DFT results

Formula  Space group  Case  Method  Remark  Formation energy [eV/atom]
rhombohedral ScInO3  R3c, No. 161  -  LDA  doubtful: it includes the strain energy of another functional's geometry  -2.9
tetragonal In4P3Sb  I-42m, No. 121  -  GGA-PBE  doubtful: it includes the strain energy of another functional's geometry  -0.2
WTiTe3Se  -  sheet  MACE-MPA-0 (machine-learned potential)  -  -0.5
cubic Ba6N2BiAs  Fm-3m, No. 225  -  PET-MAD-S 1.6+D3(BJ) (machine-learned potential)  -  -1.0
CuAl3  Pm-3m  -  PET-OMAD-S (machine-learned potential)  -  0.0
orthorhombic PbGePBr  Pmn2_1, No. 31  two-dimensional structure, 1 monolayer  rev-vdW-DF2  -  -0.4
Sn2Ge2Se2TeS  Pm  -  optB88-vdW  -  -0.3
IrPdSi2  Pmn21  -  r²SCAN  doubtful: it includes the strain energy of another functional's geometry  -0.7
LaNiBN  P4/nmm  -  GGA-PBE  -  -0.9
orthorhombic SrCaVTaO6  Pmmm, No. 47  -  GGA-PBEsol  doubtful: it includes the strain energy of another functional's geometry  -2.9
rhombohedral MoSiC2  R3m, No. 160  -  GGA-PBEsol  doubtful: it includes the strain energy of another functional's geometry  0.3
orthorhombic MgCo2O4  Cmcm, No. 63  -  LDA  -  -1.7